Relaxed structures from a DFT study of Cu substituting for Ni at the Σ5 (310)[001] symmetric tilt grain boundary in fluorite NiSi2

They can include metastable forms and reference structures, such as a clean host or a free molecule. Learned potentials proposed many of the starting structures, and made any amorphous part.

A periodic cell (CuNi55Si112), relaxed in r2SCAN with the first 26 atoms held:
168
Lattice="5.3861 8.5162 0 -5.3861 8.5162 0 0 0 24.5604" pbc="T T T"
Ni -2.555 5.174 0.981
Ni 2.831 5.174 0.981
Si -3.897 9 1.099
Si 1.489 9.001 1.099
Si -1.43 9.138 1.162
Si 3.956 9.138 1.162
Ni 0.074 2.162 1.95
Ni 0.074 10.678 1.95
Ni -0.148 6.167 22.592
Ni -0.148 14.683 22.592
Si -3.992 10.443 22.722
Si 1.394 10.443 22.722
Si -1.388 10.543 22.737
Si 3.998 10.544 22.737
Si -1.474 4.523 23.595
Si -1.474 13.039 23.595
Si 1.407 4.787 23.678
Ni -2.56 8.873 23.684
Ni 2.826 8.874 23.684
Si 1.407 13.303 23.678
Ni -4.142 7.049 24.383
Si -1.248 7.027 24.362
Ni 1.244 7.049 24.383
Si 4.138 7.027 24.362
Si 0.133 2.947 24.469
Si 0.133 11.463 24.469
Si -3.95 6.648 2.029
Si 1.436 6.649 2.028
Si -1.298 6.663 2.138
Si 4.088 6.664 2.138
Si -1.29 3.993 2.628
Si 1.468 3.999 2.634
Si -1.289 12.509 2.626
Si 1.468 12.515 2.635
Ni -2.604 8.314 3.02
Ni 2.781 8.312 3.025
Ni 0.088 5.723 3.648
Ni 0.086 14.238 3.648
Si -3.972 10.016 3.684
Si -1.243 10.02 3.713
Si 1.416 10.018 3.686
Si 4.139 10.024 3.713
Ni -2.609 11.725 4.495
Ni 2.775 11.729 4.498
Si -3.98 7.42 4.58
Si -1.239 7.438 4.623
Si 1.408 7.416 4.588
Si 4.144 7.433 4.629
Si -1.274 4.884 5.315
Si 1.435 4.875 5.311
Si -1.27 13.394 5.313
Si 1.437 13.398 5.316
Ni 0.099 0.624 5.428
Ni 0.105 9.14 5.431
Si -1.277 2.32 6.199
Si 1.458 2.321 6.197
Si -1.27 10.838 6.194
Si 1.463 10.838 6.208
Ni -2.624 6.568 6.261
Ni 2.763 6.555 6.278
Ni 0.077 4.021 6.985
Ni 0.089 12.541 6.992
Si -3.957 8.277 7.109
Si -1.262 8.274 7.103
Si 1.427 8.276 7.115
Si 4.127 8.279 7.104
Si -1.272 5.686 7.908
Si 1.374 5.703 7.901
Ni -2.575 9.962 7.92
Ni 2.808 9.957 7.925
Si -1.231 14.219 7.899
Si 1.415 14.214 7.915
Si 1.427 3.141 8.664
Si -1.245 3.166 8.715
Si -1.218 11.658 8.697
Si 1.45 11.673 8.691
Ni 0.036 7.396 8.772
Ni 0.056 15.923 8.772
Ni -2.607 4.815 9.561
Cu 2.792 4.821 9.6
Si -3.949 9.093 9.603
Si 1.418 9.101 9.596
Si -1.308 9.123 9.81
Si 4.086 9.155 9.799
Ni 0.171 2.364 10.317
Ni 0.147 10.871 10.319
Si -1.391 6.589 10.445
Si -3.989 6.493 10.456
Si 1.359 6.534 10.483
Si 4.022 6.663 10.457
Si 1.487 12.509 11.32
Si -1.405 3.73 11.403
Si 1.474 3.976 11.385
Ni -2.817 8.152 11.416
Ni 2.559 8.184 11.409
Si -1.39 12.204 11.475
Si -4.144 9.983 12.097
Ni -1.231 9.967 12.117
Si 1.241 10.012 12.094
Ni 4.16 9.987 12.105
Si -0.131 5.57 12.204
Si -0.135 14.085 12.183
Ni -2.821 11.84 13.306
Ni 2.566 11.862 13.27
Si -1.484 8.015 13.395
Si 3.902 8.032 13.385
Si -3.946 7.878 13.456
Si 1.44 7.894 13.451
Ni -0.061 6.348 14.243
Ni -0.072 14.863 14.23
Si -1.422 10.364 14.33
Si 3.961 10.385 14.314
Si -4.086 10.347 14.437
Si 1.308 10.371 14.429
Si -1.458 4.512 14.927
Si 1.298 4.515 14.933
Si -1.46 13.027 14.933
Si 1.295 13.036 14.916
Ni -2.77 8.703 15.316
Ni 2.618 8.722 15.308
Ni -0.08 2.786 15.943
Ni -0.077 11.304 15.943
Si -4.138 7.001 16.003
Si -1.402 7.006 15.981
Si 1.257 7.012 16.005
Si 3.979 7.013 15.973
Ni -2.77 5.3 16.785
Ni 2.619 5.307 16.792
Si -4.136 9.591 16.916
Si -1.399 9.609 16.875
Si 1.251 9.594 16.914
Si 3.986 9.611 16.875
Si -1.429 3.634 17.608
Si 1.279 3.635 17.608
Si 1.279 12.148 17.61
Si -1.427 12.154 17.607
Ni -0.091 7.89 17.72
Ni -0.095 16.405 17.718
Si -1.453 6.193 18.494
Si 1.283 6.196 18.494
Si -1.453 14.711 18.498
Si 1.282 14.711 18.49
Ni -2.756 10.47 18.551
Ni 2.63 10.468 18.554
Ni -0.077 4.494 19.277
Ni -0.076 13.01 19.278
Si -4.119 8.762 19.392
Si -1.418 8.764 19.399
Si 1.268 8.762 19.395
Si 3.967 8.762 19.399
Si -1.398 2.824 20.2
Si 1.27 2.833 20.196
Ni -2.801 7.079 20.207
Ni 2.585 7.079 20.211
Si -1.398 11.34 20.199
Si 1.27 11.349 20.197
Si -1.439 5.361 20.969
Si 1.249 5.353 20.997
Si -1.439 13.877 20.97
Si 1.25 13.87 20.997
Ni -0.039 1.126 21.056
Ni -0.039 9.643 21.057
Ni -2.772 12.219 21.839
Ni 2.614 12.219 21.84
Si -1.417 7.943 21.878
Si 3.97 7.944 21.88
Si -4.076 7.907 22.085
Si 1.31 7.907 22.086

A slab (CuNi55Si112), relaxed in r2SCAN with the first 26 atoms held:
168
Lattice="5.3861 8.5162 0 -5.3861 8.5162 0 0 0 37.64" pbc="T T F"
Ni -0.23 6.217 18.13
Ni -0.23 14.733 18.13
Si -4.056 10.479 18.212
Si 1.33 10.479 18.212
Si -1.439 10.577 18.234
Si 3.947 10.577 18.234
Si -1.525 4.531 19.101
Si -1.525 13.046 19.101
Si 1.354 4.805 19.171
Ni -2.628 8.946 19.198
Ni 2.758 8.946 19.198
Si 1.354 13.321 19.171
Ni -4.043 7.02 19.839
Si -1.496 6.996 19.829
Ni 1.343 7.019 19.839
Si 3.89 6.996 19.829
Si 0.082 2.97 19.974
Si 0.082 11.487 19.974
Ni -2.606 5.163 21.07
Ni 2.78 5.162 21.07
Si -3.947 8.991 21.174
Si 1.439 8.991 21.174
Si -1.452 9.127 21.224
Si 3.934 9.127 21.224
Ni 0.034 2.175 22.011
Ni 0.034 10.691 22.011
Si 2.555 4.21 6.508
Si 2.556 12.723 6.507
Si 1.261 2.431 7.276
Si 1.26 10.947 7.277
Si -0.973 3.22 7.651
Si -0.974 11.737 7.65
Si 0.851 4.914 8.06
Si 0.851 13.429 8.06
Ni -0.114 0.995 8.221
Ni -0.114 9.511 8.221
Si -4.032 7.878 8.911
Si -1.597 7.871 8.908
Si 1.354 7.878 8.911
Si 3.789 7.871 8.908
Ni -2.832 12.038 9.004
Ni 2.554 12.038 9.004
Ni -0.074 6.219 9.739
Ni -0.074 14.735 9.739
Si -4.156 10.374 9.834
Si -1.477 10.365 9.805
Si 1.23 10.374 9.834
Si 3.91 10.365 9.805
Si -1.466 4.524 10.548
Si -1.466 13.041 10.548
Si 1.226 4.482 10.595
Si 1.226 12.998 10.594
Ni -2.823 8.768 10.792
Ni 2.564 8.768 10.792
Si -1.448 7.043 11.4
Si 3.939 7.043 11.4
Si -4.187 7.05 11.441
Si 1.2 7.05 11.441
Ni -0.121 2.786 11.505
Ni -0.121 11.302 11.505
Ni -2.819 5.378 12.317
Ni 2.567 5.379 12.317
Si -4.18 9.617 12.386
Si -1.466 9.633 12.374
Si 1.207 9.617 12.386
Si 3.92 9.633 12.374
Si -1.483 3.671 13.129
Si 1.235 3.669 13.149
Si -1.483 12.188 13.128
Si 1.235 12.185 13.149
Ni -0.15 7.903 13.173
Ni -0.15 16.419 13.173
Si -1.508 6.242 14.02
Si 1.223 6.242 14.004
Si 3.878 6.242 14.02
Si 1.223 14.757 14.004
Ni -2.815 10.506 14.057
Ni 2.571 10.506 14.057
Ni -0.132 4.533 14.8
Ni -0.132 13.049 14.8
Si -4.181 8.795 14.866
Si -1.473 8.792 14.881
Si 1.204 8.796 14.866
Si 3.913 8.793 14.881
Si -1.454 2.858 15.702
Si 1.209 2.863 15.707
Ni -2.865 7.132 15.729
Ni 2.521 7.132 15.729
Si -1.454 11.374 15.702
Si 1.209 11.379 15.706
Ni -0.098 1.148 16.544
Si -1.499 5.407 16.483
Si 1.181 5.405 16.519
Ni -0.097 9.663 16.544
Si -1.499 13.924 16.483
Si 1.181 13.921 16.519
Ni -2.83 12.258 17.336
Ni 2.556 12.258 17.335
Si -1.475 7.993 17.391
Si 3.911 7.994 17.391
Si -4.136 7.938 17.601
Si 1.25 7.938 17.601
Si -3.999 6.66 22.081
Si 1.383 6.659 22.082
Si -1.304 6.678 22.175
Si 4.081 6.677 22.177
Si -1.336 3.989 22.716
Si 1.426 3.997 22.706
Si -1.332 12.509 22.706
Si 1.43 12.509 22.716
Ni -2.645 8.308 23.072
Ni 2.74 8.308 23.076
Ni 0.047 5.707 23.7
Si -4.001 10.023 23.744
Si 1.381 10.02 23.747
Ni 0.054 14.224 23.698
Si -1.296 10.026 23.767
Si 4.091 10.023 23.77
Si -4.009 7.403 24.643
Si 1.365 7.409 24.643
Ni -2.651 11.72 24.551
Ni 2.735 11.709 24.583
Si -1.282 7.417 24.671
Si 4.115 7.422 24.67
Ni 0.065 0.628 25.438
Si -1.291 4.859 25.386
Si 1.395 4.86 25.38
Ni 0.046 9.144 25.439
Si -1.302 13.378 25.373
Si 1.385 13.374 25.391
Si -1.299 2.302 26.292
Si 1.419 2.318 26.283
Ni -2.647 6.527 26.298
Ni 2.737 6.523 26.277
Si -1.322 10.835 26.283
Si 1.395 10.82 26.293
Ni 0.072 4.007 27.054
Si -3.966 8.282 27.118
Si -1.321 8.28 27.119
Si 1.419 8.262 27.11
Si 4.063 8.262 27.109
Ni 0.017 12.525 27.054
Ni 2.744 9.936 27.928
Ni -2.639 9.959 27.936
Si -1.294 5.665 27.971
Si 1.395 5.664 27.977
Si -1.304 14.184 27.978
Si 1.386 14.179 27.969
Ni 0.044 7.383 28.632
Ni 0.049 15.901 28.631
Si -1.269 3.221 28.774
Si 1.362 11.736 28.772
Si 1.407 3.134 28.946
Si -1.31 11.652 28.95
Ni -2.649 4.861 29.613
Ni 2.738 4.906 29.639
Si -3.996 9.026 29.708
Si -1.291 9.027 29.718
Si 1.462 8.757 29.999
Si 4.015 8.756 30.007
Ni -0.112 2.066 30.241
Ni 0.209 10.586 30.245
Cu 2.743 10.728 30.425
Si 1.246 6.436 30.507
Si -1.16 6.459 30.451
Si -1.154 14.95 30.503
Si 1.251 14.977 30.451
Ni -2.647 7.965 31.128

A slab (CuNi55Si112), relaxed in r2SCAN with the first 26 atoms held:
168
Lattice="5.3861 8.5162 0 -5.3861 8.5162 0 0 0 37.64" pbc="T T F"
Ni -0.23 6.217 18.13
Ni -0.23 14.733 18.13
Si -4.056 10.479 18.212
Si 1.33 10.479 18.212
Si -1.439 10.577 18.234
Si 3.947 10.577 18.234
Si -1.525 4.531 19.101
Si -1.525 13.046 19.101
Si 1.354 4.805 19.171
Ni -2.628 8.946 19.198
Ni 2.758 8.946 19.198
Si 1.354 13.321 19.171
Ni -4.043 7.02 19.839
Si -1.496 6.996 19.829
Ni 1.343 7.019 19.839
Si 3.89 6.996 19.829
Si 0.082 2.97 19.974
Si 0.082 11.487 19.974
Ni -2.606 5.163 21.07
Ni 2.78 5.162 21.07
Si -3.947 8.991 21.174
Si 1.439 8.991 21.174
Si -1.452 9.127 21.224
Si 3.934 9.127 21.224
Ni 0.034 2.175 22.011
Ni 0.034 10.691 22.011
Si 2.551 4.211 6.507
Si 2.553 12.726 6.508
Si 1.257 2.433 7.277
Si 1.256 10.949 7.277
Si -0.976 3.222 7.651
Si -0.977 11.739 7.65
Si 0.849 4.916 8.06
Si 0.847 13.431 8.06
Ni -0.117 0.997 8.221
Ni -0.117 9.512 8.221
Si -4.035 7.88 8.911
Si -1.6 7.872 8.908
Si 1.351 7.88 8.911
Si 3.786 7.873 8.908
Ni -2.835 12.04 9.004
Ni 2.551 12.04 9.004
Ni -0.077 6.221 9.739
Ni -0.077 14.737 9.739
Si -4.159 10.375 9.834
Si -1.48 10.367 9.805
Si 1.227 10.375 9.834
Si 3.907 10.367 9.805
Si -1.469 4.526 10.548
Si -1.469 13.042 10.548
Si 1.223 4.484 10.595
Si 1.223 13 10.595
Ni -2.825 8.77 10.792
Ni 2.561 8.77 10.792
Si -1.45 7.044 11.4
Si 3.936 7.044 11.4
Si -4.189 7.052 11.441
Si 1.197 7.052 11.441
Ni -0.123 2.788 11.505
Ni -0.123 11.304 11.505
Ni -2.821 5.38 12.317
Ni 2.565 5.38 12.317
Si -4.182 9.619 12.387
Si -1.469 9.634 12.374
Si 1.204 9.619 12.387
Si 3.918 9.634 12.374
Si -1.485 3.673 13.129
Si 1.233 3.67 13.149
Si -1.485 12.189 13.129
Si 1.233 12.186 13.149
Ni -0.152 7.905 13.174
Ni -0.152 16.421 13.173
Si -1.51 6.243 14.02
Si 1.221 6.243 14.004
Si 3.876 6.243 14.02
Si 1.221 14.759 14.004
Ni -2.817 10.507 14.057
Ni 2.569 10.508 14.058
Ni -0.134 4.534 14.8
Ni -0.134 13.05 14.8
Si -4.183 8.796 14.866
Si -1.474 8.794 14.881
Si 1.203 8.796 14.866
Si 3.912 8.794 14.881
Si -1.455 2.858 15.702
Si 1.208 2.864 15.707
Ni -2.867 7.133 15.729
Ni 2.519 7.133 15.729
Si -1.455 11.374 15.702
Si 1.208 11.38 15.707
Ni -0.098 1.148 16.545
Si -1.5 5.408 16.483
Si 1.181 5.405 16.519
Ni -0.098 9.664 16.545
Si -1.5 13.925 16.483
Si 1.181 13.921 16.519
Ni -2.83 12.258 17.336
Ni 2.555 12.258 17.336
Si -1.476 7.993 17.391
Si 3.91 7.993 17.391
Si -4.136 7.939 17.601
Si 1.25 7.938 17.601
Si -4.002 6.657 22.083
Si 1.384 6.657 22.082
Si -1.302 6.675 22.176
Si 4.083 6.675 22.175
Si -1.335 3.991 22.715
Si 1.429 3.997 22.706
Si -1.335 12.508 22.706
Si 1.43 12.511 22.715
Ni -2.645 8.308 23.072
Ni 2.742 8.307 23.074
Ni 0.051 5.704 23.704
Si -4.003 10.02 23.744
Si 1.385 10.021 23.746
Ni 0.049 14.22 23.704
Si -1.294 10.023 23.767
Si 4.09 10.025 23.769
Si -4.013 7.4 24.637
Si 1.375 7.399 24.641
Ni -2.651 11.719 24.554
Ni 2.736 11.715 24.575
Si -1.277 7.414 24.665
Si 4.107 7.413 24.669
Ni 0.055 0.621 25.441
Si 1.385 4.849 25.394
Si -1.288 4.854 25.393
Ni 0.057 9.137 25.442
Si -1.291 13.367 25.389
Si 1.383 13.368 25.398
Si -1.31 2.306 26.291
Si 1.408 2.316 26.272
Ni -2.648 6.522 26.285
Ni 2.739 6.512 26.294
Si -1.311 10.832 26.271
Si 1.407 10.823 26.292
Ni 0.05 3.99 27.084
Si -3.96 8.271 27.102
Si -1.328 8.271 27.103
Si 1.418 8.256 27.104
Si 4.066 8.256 27.104
Ni 0.04 12.507 27.084
Ni 2.745 9.916 27.939
Ni -2.64 9.951 27.916
Si -1.292 5.668 27.97
Si 1.379 5.675 27.986
Si -1.287 14.192 27.985
Si 1.384 14.184 27.97
Ni 0.032 7.412 28.649
Ni 0.061 15.929 28.648
Si -1.332 3.149 28.873
Si 1.441 3.173 28.879
Si -1.344 11.691 28.884
Si 1.427 11.662 28.865
Ni -2.649 4.875 29.593
Ni 2.739 4.922 29.631
Si 1.36 9.034 29.722
Si 4.124 9.036 29.731
Si -3.99 9.056 29.706
Si -1.298 9.058 29.714
Ni 0.058 2.199 30.305
Ni 0.044 10.715 30.305
Si 1.151 6.422 30.493
Si -4.071 6.491 30.464
Si -1.223 6.491 30.462
Si -1.059 14.941 30.488
Ni -2.647 8.057 31.149
Cu 2.738 7.921 31.192

A slab (CuNi55Si112), relaxed in r2SCAN with the first 26 atoms held:
168
Lattice="5.3861 8.5162 0 -5.3861 8.5162 0 0 0 37.64" pbc="T T F"
Ni -0.23 6.217 18.13
Ni -0.23 14.733 18.13
Si -4.056 10.479 18.212
Si 1.33 10.479 18.212
Si -1.439 10.577 18.234
Si 3.947 10.577 18.234
Si -1.525 4.531 19.101
Si -1.525 13.046 19.101
Si 1.354 4.805 19.171
Ni -2.628 8.946 19.198
Ni 2.758 8.946 19.198
Si 1.354 13.321 19.171
Ni -4.043 7.02 19.839
Si -1.496 6.996 19.829
Ni 1.343 7.019 19.839
Si 3.89 6.996 19.829
Si 0.082 2.97 19.974
Si 0.082 11.487 19.974
Ni -2.606 5.163 21.07
Ni 2.78 5.162 21.07
Si -3.947 8.991 21.174
Si 1.439 8.991 21.174
Si -1.452 9.127 21.224
Si 3.934 9.127 21.224
Ni 0.034 2.175 22.011
Ni 0.034 10.691 22.011
Si 2.557 4.207 6.508
Si 2.556 12.728 6.508
Si 1.261 2.431 7.277
Si 1.263 10.948 7.277
Si -0.973 3.221 7.65
Si -0.971 11.738 7.652
Si 0.852 4.913 8.06
Si 0.853 13.433 8.061
Ni -0.112 0.995 8.221
Ni -0.112 9.512 8.221
Si -4.031 7.878 8.911
Si -1.596 7.872 8.908
Si 1.355 7.879 8.911
Si 3.79 7.871 8.908
Ni -2.831 12.039 9.004
Ni 2.556 12.039 9.004
Ni -0.073 6.22 9.739
Ni -0.073 14.736 9.739
Si -4.155 10.374 9.834
Si -1.475 10.366 9.805
Si 1.232 10.375 9.834
Si 3.911 10.366 9.805
Si -1.465 4.525 10.549
Si -1.465 13.041 10.548
Si 1.226 4.483 10.595
Si 1.227 12.999 10.595
Ni -2.821 8.769 10.792
Ni 2.564 8.769 10.792
Si -1.447 7.043 11.4
Si 3.939 7.044 11.4
Si -4.185 7.051 11.441
Si 1.2 7.051 11.441
Ni -0.12 2.787 11.505
Ni -0.12 11.303 11.505
Ni -2.818 5.38 12.317
Ni 2.568 5.379 12.317
Si -4.179 9.618 12.386
Si -1.465 9.634 12.374
Si 1.207 9.618 12.386
Si 3.921 9.634 12.374
Si -1.482 3.672 13.128
Si 1.236 3.67 13.149
Si -1.482 12.188 13.129
Si 1.236 12.186 13.15
Ni -0.149 7.904 13.173
Ni -0.15 16.42 13.174
Si -1.507 6.243 14.02
Si 1.223 6.242 14.004
Si 3.879 6.243 14.02
Si 1.223 14.758 14.004
Ni -2.814 10.507 14.058
Ni 2.572 10.507 14.058
Ni -0.132 4.534 14.8
Ni -0.132 13.05 14.8
Si -4.181 8.796 14.866
Si -1.472 8.793 14.881
Si 1.205 8.796 14.866
Si 3.914 8.793 14.881
Si -1.453 2.858 15.702
Si 1.209 2.863 15.706
Ni -2.865 7.133 15.729
Ni 2.521 7.133 15.729
Si -1.453 11.374 15.702
Si 1.21 11.379 15.707
Ni -0.097 1.148 16.545
Si -1.499 5.408 16.482
Si 1.182 5.405 16.519
Ni -0.097 9.664 16.545
Si -1.499 13.924 16.483
Si 1.182 13.921 16.519
Ni -2.83 12.258 17.336
Ni 2.556 12.258 17.336
Si -1.475 7.993 17.391
Si 3.911 7.993 17.391
Si -4.136 7.938 17.601
Si 1.25 7.938 17.601
Si -4.001 6.657 22.082
Si 1.383 6.657 22.083
Si -1.302 6.675 22.177
Si 4.082 6.675 22.176
Si -1.335 3.992 22.71
Si 1.429 3.997 22.71
Si -1.336 12.506 22.71
Si 1.43 12.511 22.71
Ni -2.643 8.308 23.074
Ni 2.739 8.308 23.074
Ni 0.05 5.704 23.707
Si -4.002 10.021 23.742
Si 1.382 10.022 23.747
Ni 0.05 14.218 23.703
Si -1.293 10.026 23.77
Si 4.09 10.025 23.766
Si -4.013 7.4 24.636
Si 1.372 7.403 24.642
Ni -2.652 11.718 24.564
Ni 2.736 11.718 24.564
Si -1.277 7.417 24.669
Si 4.109 7.413 24.664
Ni 0.055 0.622 25.438
Si -1.291 4.854 25.393
Si 1.385 4.852 25.398
Ni 0.056 9.143 25.447
Si -1.289 13.367 25.39
Si 1.382 13.366 25.396
Si -1.31 2.312 26.277
Si 1.406 2.312 26.277
Ni -2.651 6.519 26.287
Ni 2.74 6.519 26.287
Si -1.315 10.83 26.286
Si 1.411 10.832 26.288
Ni 0.044 3.991 27.091
Si -3.964 8.267 27.098
Si -1.33 8.27 27.106
Si 1.427 8.271 27.106
Si 4.061 8.266 27.098
Ni 0.044 12.507 27.088
Ni -2.65 9.94 27.937
Ni 2.754 9.94 27.937
Si -1.293 5.681 27.974
Si 1.385 5.679 27.975
Si -1.286 14.192 27.978
Si 1.377 14.192 27.977
Ni 0.046 7.415 28.637
Ni 0.046 15.937 28.642
Si -1.357 3.184 28.869
Si 1.451 3.182 28.861
Si -1.327 11.674 28.89
Si 1.422 11.671 28.883
Ni -2.656 4.903 29.61
Ni 2.745 4.902 29.611
Si -3.959 8.984 29.727
Si -1.295 9.025 29.743
Si 1.391 9.023 29.734
Si 4.053 8.986 29.738
Ni 0.05 10.691 30.316
Cu 0.05 2.176 30.364
Si -1.147 6.469 30.46
Si 1.236 6.466 30.465
Si -1.149 14.99 30.474
Si 1.238 14.99 30.477
Ni -2.634 7.953 31.158
Ni 2.722 7.952 31.159

A slab (CuNi55Si112), relaxed in r2SCAN with the first 26 atoms held:
168
Lattice="5.3861 8.5162 0 -5.3861 8.5162 0 0 0 37.64" pbc="T T F"
Ni -0.23 6.217 18.13
Ni -0.23 14.733 18.13
Si -4.056 10.479 18.212
Si 1.33 10.479 18.212
Si -1.439 10.577 18.234
Si 3.947 10.577 18.234
Si -1.525 4.531 19.101
Si -1.525 13.046 19.101
Si 1.354 4.805 19.171
Ni -2.628 8.946 19.198
Ni 2.758 8.946 19.198
Si 1.354 13.321 19.171
Ni -4.043 7.02 19.839
Si -1.496 6.996 19.829
Ni 1.343 7.019 19.839
Si 3.89 6.996 19.829
Si 0.082 2.97 19.974
Si 0.082 11.487 19.974
Ni -2.606 5.163 21.07
Ni 2.78 5.162 21.07
Si -3.947 8.991 21.174
Si 1.439 8.991 21.174
Si -1.452 9.127 21.224
Si 3.934 9.127 21.224
Ni 0.034 2.175 22.011
Ni 0.034 10.691 22.011
Si 2.506 12.683 6.529
Si 2.517 4.522 6.641
Si 1.402 2.501 7.286
Si 0.712 11.439 7.431
Si -0.964 3.226 7.623
Si -0.933 13.123 8.039
Si 0.731 4.955 8.086
Cu -0.112 9.392 8.112
Ni -0.071 1.072 8.178
Si 1.464 14.034 8.166
Si -4.065 7.899 8.836
Si -1.617 7.823 8.904
Si 1.423 7.842 8.894
Si 3.838 7.917 8.864
Ni -2.824 12.072 9.013
Ni 2.534 12.139 9.02
Ni -0.162 14.688 9.698
Ni -0.082 6.235 9.793
Si -1.509 10.337 9.756
Si -4.16 10.428 9.842
Si 1.215 10.405 9.758
Si 3.926 10.432 9.771
Si -1.469 4.534 10.594
Si 1.212 4.496 10.608
Si -1.465 12.991 10.595
Si 1.195 13.011 10.633
Ni -2.886 8.714 10.741
Ni 2.588 8.821 10.756
Si -4.233 7.025 11.446
Si -1.469 7.044 11.428
Si 1.222 7.089 11.44
Si 3.926 7.069 11.397
Ni -0.126 2.802 11.519
Ni -0.142 11.276 11.492
Ni -2.846 5.375 12.339
Ni 2.579 5.388 12.307
Si -1.498 9.607 12.324
Si -4.192 9.609 12.369
Si 1.216 9.625 12.37
Si 3.916 9.648 12.371
Si -1.494 3.675 13.142
Si 1.236 3.683 13.146
Si -1.485 12.178 13.141
Ni -0.149 7.914 13.163
Si 1.215 12.168 13.152
Ni -0.165 16.419 13.172
Si -1.512 6.248 14.015
Si 1.22 6.248 13.999
Si 3.877 6.241 14.022
Ni -2.819 10.499 14.033
Si 1.211 14.765 14.021
Ni 2.567 10.505 14.062
Ni -0.131 4.542 14.797
Ni -0.139 13.045 14.806
Si -4.188 8.794 14.859
Si -1.469 8.799 14.873
Si 1.198 8.799 14.862
Si 3.908 8.793 14.881
Si -1.454 2.861 15.701
Si 1.209 2.862 15.696
Ni -2.862 7.14 15.729
Ni 2.516 7.132 15.725
Si -1.462 11.366 15.7
Si 1.209 11.379 15.711
Ni -0.098 1.149 16.541
Si -1.498 5.411 16.482
Si 1.179 5.406 16.52
Ni -0.099 9.664 16.547
Si -1.504 13.923 16.485
Si 1.182 13.923 16.519
Ni -2.834 12.254 17.332
Ni 2.557 12.261 17.336
Si -1.476 7.994 17.391
Si 3.91 7.994 17.389
Si -4.135 7.941 17.602
Si 1.248 7.938 17.6
Si -4.003 6.657 22.082
Si 1.384 6.657 22.082
Si -1.302 6.675 22.176
Si 4.084 6.674 22.176
Si -1.335 3.992 22.71
Si 1.429 3.996 22.71
Si -1.335 12.508 22.71
Si 1.429 12.513 22.71
Ni -2.645 8.307 23.074
Ni 2.741 8.306 23.074
Ni 0.05 5.703 23.704
Si -4.003 10.02 23.746
Si 1.383 10.02 23.745
Ni 0.05 14.218 23.705
Si -1.296 10.025 23.768
Si 4.091 10.024 23.768
Si -4.013 7.399 24.641
Si 1.373 7.4 24.64
Ni -2.651 11.719 24.561
Ni 2.735 11.719 24.56
Si -1.278 7.413 24.668
Si 4.108 7.413 24.668
Ni 0.055 0.622 25.443
Si 1.382 4.849 25.398
Si -1.289 4.851 25.392
Ni 0.054 9.139 25.442
Si -1.289 13.367 25.393
Si 1.382 13.365 25.398
Si -1.313 2.313 26.279
Si 1.408 2.314 26.28
Ni -2.649 6.515 26.29
Ni 2.737 6.516 26.29
Si -1.313 10.829 26.28
Si 1.408 10.83 26.28
Ni 0.044 3.988 27.087
Si -3.962 8.264 27.103
Si -1.328 8.264 27.104
Si 1.424 8.264 27.103
Si 4.058 8.264 27.104
Ni 0.045 12.504 27.087
Ni -2.642 9.94 27.924
Ni 2.744 9.94 27.924
Si -1.293 5.668 27.983
Si 1.383 5.668 27.982
Si -1.293 14.184 27.982
Si 1.383 14.184 27.983
Ni 0.045 7.409 28.638
Ni 0.045 15.925 28.638
Si -1.333 3.154 28.884
Si 1.426 3.151 28.878
Si -1.333 11.67 28.884
Si 1.426 11.668 28.878
Ni -2.649 4.889 29.619
Ni 2.737 4.888 29.618
Si -3.996 9.031 29.715
Si -1.296 9.033 29.721
Si 1.39 9.032 29.714
Si 4.091 9.034 29.72
Ni 0.049 2.18 30.316
Ni 0.049 10.696 30.316
Si -1.155 6.486 30.468
Si 1.248 6.485 30.469
Si -1.157 15.003 30.468
Si 1.246 15 30.469
Ni -2.648 7.994 31.139
Ni 2.738 7.997 31.139
